First-principles data

PBE0 run on YIn3O6 (space group Pc) (remark: doubtful: it includes the strain energy of another functional's geometry) finished: ΔH_mix relative to In2O3 (Pbcn) and Y2O3 (Pbcn) = 5.768 meV atom⁻¹